Computed values

the gas-phase dissociation IrCp(thf) → Ir(thf) + Cp (thf: tetrahydrofuran) was studied in r2SCAN-D4//ωB97X-D3(BJ) (remark: not checked against measurements; includes a large, rough spin-orbit shift; a ground state's spin is unsure), where its bond cleavage energy at 0 K equals 3.52 eV.
β-Si3N4(0001) with 6.0 Si-H and 6.0 NH per nm² and adsorbed H2O (not dissociated, surface concentration 0.67E14 cm-2) was studied in CCSD(T)-corrected RPA+rSE//r2SCAN+rVV10 (remark: not checked against measurements), where its adsorption energy E_ads (negative = exothermic) equals -0.34 eV.